Computed values

V2Mn3Au (P63/mmc) | r2SCAN | K$_0$ 241 GPa